First-principles data

Compound  Theory  Remark  Distance to the nearest Ta atom (at the easiest hop's saddle) [Å]  Height above the clean surface's outermost atom (at the easiest hop's saddle) [Å]  Bader charge (at the easiest hop's saddle) [e]  Magnitude of its Hirshfeld spin moment (at the easiest hop's saddle) [μB]
isolated Ti_ad on Ta(110) (biaxial tension, ε = 3%)  r2SCAN+rVV10  functionals disagree on its spin  2.60  2.05  0.51  1.72